DFT results

At the r2SCAN level, a missing gallium atom with 2 added H near the interface of amorphous Al₂O₃ on amorphous InGaZnO₄ (2.2 Å into the a-InGaZnO₄ from interface 1) (remark: one site in one model; includes a wider rearrangement of the stack; the passivant doesn't stay bonded at the defect; an unsure charge correction; not checked against measurements) shows a binding energy (positive if bound) relative to 2 free H atoms (Fermi level at the VBM of amorphous InGaZnO4) of 9.22 eV.
According to HSE06, near-interfacial V_O defect containing 2 added H atoms, a-SiO₂ on a-InGaZnO₄ (2.2 Å into the a-InGaZnO₄ from interface 2) (remark: one site in one model; the defect moves or rebonds away from this site; an unsure charge correction; a lower structure may be missing; the passivant doesn't stay bonded at the defect; includes a wider rearrangement of the stack; not checked against measurements) has a binding energy (positive if bound) relative to 2 free H atoms (charge +2 before and after) of 5.11 eV.